DFT results

compound & symmetry & case & theory & volume [Å³/atom] \\
\hline
LaHgSi & P63/mmc & - & PET-OMat-S (machine-learned potential) & 25.0 \\
CuPtLa$_{2}$ & Amm2, no. 38 & -2.4% biaxial strain in the (100) plane & r²SCAN & 24.8 \\